With r2SCAN+U, we obtain for TlSrPuBr6 in P-31c a net moment of 0.6 μB per atom.
With HSE06 hybrid DFT, we obtain for Y2CrO5 in Pnma a calculated band gap of 2.9 eV.